DFT results

compound, symmetry, system, theory, result
Cs₂AuBr, #123, -, r²SCAN+rVV10 shifted to the HSE06 gap, refractive index extrapolated to infinite wavelength 2.09; high-frequency relative permittivity 4.37; n at 589 nm 2.24; long-wavelength birefringence 0.046; birefringence Δn at 589 nm 0.098; Abbe's number 8.6
Ba₃In₂GeSi, #44, -, DFT (r2SCAN), ρλ product along the least favorable axis 444 ×10⁻¹⁶ Ω m²
Yb2Sn2O7, Fd-3m, -, r²SCAN shifted to the HSE06 gap, "refractive index extrapolated to infinite wavelength 1.88; high-frequency relative permittivity 3.55; n at 589 nm 1.91; Abbe's number 45; E_onset (direct absorption, α = 1/μm) 4.20 eV; calculated energy difference ΔE (absorption onset minus band gap) 0.12 eV"
Sc2Ru3Si, P63/mmc, 99Ru Mössbauer spectrum, DFT (r2SCAN), isomer shift at Ru nuclei with respect to a metallic Ru absorber 0.03 mm/s; e²qQ for Ru -0.72 mm/s; electric field gradient (EFG) V_zz at ruthenium nuclei -9.24 ×10²¹ V/m²; EFG asymmetry parameter η at the Ru site 0.66